According to r²SCAN + SOC, Ba1 Be1 S2 (Ama2) has a hole-band spin splitting of 0.00 meV and a conduction-band spin splitting of 1 meV. According to r²SCAN + SOC, C2 Li1 Na3 O6 (C2/m) has a hole-band spin splitting of 0.00 meV, a valence-band spin-splitting coefficient α of 0.00 eV Å, a conduction-band spin splitting of 0.00 meV and a spin-splitting coefficient α for conduction electrons of 0.00 eV Å. According to r²SCAN + SOC, C12H16N2O4 (P-1) has a hole-band spin splitting of 0.00 meV, a valence-band spin-splitting coefficient α of 0.00 eV Å, a conduction-band spin splitting of 0.00 meV and a spin-splitting coefficient α for conduction electrons of 0.00 eV Å. According to r²SCAN + SOC, marcasite FeS2 has a hole-band spin splitting of 0.00 meV, a valence-band spin-splitting coefficient α of 0.00 eV Å, a conduction-band spin splitting of 0.00 meV and a spin-splitting coefficient α for conduction electrons of 0.00 eV Å. According to r²SCAN + SOC, As1 Cl1 F3 K1 (P-1) has a hole-band spin splitting of 0.00 meV, a valence-band spin-splitting coefficient α of 0.00 eV Å, a conduction-band spin splitting of 0.00 meV and a spin-splitting coefficient α for conduction electrons of 0.00 eV Å. At the r²SCAN + SOC level, triclinic K2Mo4O13 shows a hole-band spin splitting of 0.00 meV, a valence-band spin-splitting coefficient α of 0.00 eV Å, a conduction-band spin splitting of 0.00 meV and a spin-splitting coefficient α for conduction electrons of 0.00 eV Å. According to r²SCAN + SOC, Br6 Cd1 Na2 Sn1 (R3) has a hole-band spin splitting of 6 meV, a valence-band spin-splitting coefficient α of 0.12 eV Å, a conduction-band spin splitting of 0.00 meV and a spin-splitting coefficient α for conduction electrons of 0.08 eV Å. At the r²SCAN + SOC level, Cd1 Cs2 S4 Ti1 (Fddd) shows a hole-band spin splitting of 0.00 meV, a valence-band spin-splitting coefficient α of 0.00 eV Å, a conduction-band spin splitting of 0.00 meV and a spin-splitting coefficient α for conduction electrons of 0.00 eV Å. At the r²SCAN + SOC level, Cd1 H6 Li2 Ru1 (Cm) shows a hole-band spin splitting of 0.00 meV, a conduction-band spin splitting of 2 meV and a spin-splitting coefficient α for conduction electrons of 0.07 eV Å. At the r²SCAN + SOC level, La12 S28 Sn5 (P1) shows a hole-band spin splitting of 0.00 meV, a valence-band spin-splitting coefficient α of 0.07 eV Å and a conduction-band spin splitting of 0.00 meV. According to r²SCAN + SOC, Au1 In1 S2 (Ibam) has a hole-band spin splitting of 0.00 meV, a valence-band spin-splitting coefficient α of 0.00 eV Å, a conduction-band spin splitting of 0.00 meV and a spin-splitting coefficient α for conduction electrons of 0.00 eV Å. According to r²SCAN + SOC, S1 Se1 Sn1 (P63mc) has a hole-band spin splitting of 0.00 meV, a conduction-band spin splitting of 0.00 meV and a spin-splitting coefficient α for conduction electrons of 0.06 eV Å.